## cubic scandium sesquioxide in Ia-3, No. 206, Al-for-Sc substitution complexed with a Zr-for-Sc substitution, charge +1, on the Sc site with 6 O at 2.12 Å and the Sc site with 6 O at 2.08 to 2.16 Å, atom: Zr with 6 O at 2.06 to 2.16 Å, part of the defect
r2SCAN ΔSCF results
remark: such values missed their lab check, which had only other elements
core-level Zr 3d binding-energy shift (relative to Zr on Sc's site at charge +1): -0.02 eV
initial-state part of the Zr 3d shift (relative to Zr on Sc's site at charge +1): -0.01 eV
final-state (screening) part of the Zr 3d shift (relative to Zr on Sc's site at charge +1): -0.01 eV

## monoclinic ZrO2 in P21/c, F on O's site next to La on Zr's site, charge 0, on the O site with 3 Zr at 2.05 to 2.16 Å, atom: Zr with 6 O at 2.06 to 2.18 Å and 1 F at 2.19 Å, 2.2 Å from the defect
PBEsol ΔSCF on r2SCAN geometries results
remark: such values missed their lab check, which had only other elements
core-level Zr 3d binding-energy shift (relative to the perfect crystal): 0.28 eV

## ZrSiO4 in I41/amd, P on Si's site next to a vacancy of O, charge -3, atom: Zr with 7 O at 2.18 to 2.51 Å and 1 P at 2.40 Å, 2.4 Å from the defect
r2SCAN ΔSCF results
remark: such values missed their lab check, which had only other elements
core-level Zr 3d binding-energy shift (relative to the perfect crystal): -2.75 eV
initial-state part of the Zr 3d shift (relative to the perfect crystal): -1.91 eV
final-state (screening) part of the Zr 3d shift (relative to the perfect crystal): -0.84 eV

## ordered Hf₀.₅Zr₀.₅O₂ in Pc, No. 7, La-for-Hf substitution complexed with H in an interstitial position, polar orthorhombic phase, Hf and Zr in alternate (001) planes, charge 0, atom: Zr with 7 O at 2.03 to 2.32 Å, 3.8 Å from the defect
PBEsol ΔSCF on r2SCAN geometries results
remark: such values missed their lab check, which had only other elements
core-level Zr 3d binding-energy shift (relative to the perfect crystal): -0.16 eV